Simulation summary

| crystal | space group | method | energy below which phonons contribute half of the electrical resistivity at 77 K [meV] |
|---|---|---|---|
| HfAu3 | Pmmn | DFT (r2SCAN) | 8.5 |
| tetragonal Hf2GaSb3 | P-4m2 | DFT (r2SCAN) | 13 |